Calculations on NaAsTe₂ (No. 15) with r2SCAN+rVV10 (remark: the crystal is unstable) yield a tellurium release energy referenced to solid Te of 0.03 eV per Te atom.
With r2SCAN+rVV10, we obtain for the bismuth magnesium telluride Bi₂MgTe₄ (No. 166) (remark: the crystal is unstable) a tellurium release energy referenced to solid Te of 0.38 eV per Te atom.